Calculated properties

CdZn3O4 (space group Amm2)
functional: GGA-PBEsol
θ_D^el: 302.2 K